DFT results

1. [MoO$_2$(C$_3$H$_5$O$_3$)(OH)(H$_2$O)] (solvent: water), octahedral, singlet, ligand bound by 1 alcohol O and 1 carboxyl O, protonated at carboxyl O; ligand, in any protonation state: L-lactate: B3LYP-D4/C-PCM with 12 explicit outer waters mean bond length from Mo to the ligand's alcohol O 1.942 Å, mean bond length from Mo to the ligand's carboxyl O 2.279 Å, mean bond length from Mo to oxo 1.715 Å, mean bond length from Mo to hydroxide 1.922 Å, mean bond length from Mo to water 2.375 Å, number of hydrogen bonds donated to the outer waters 4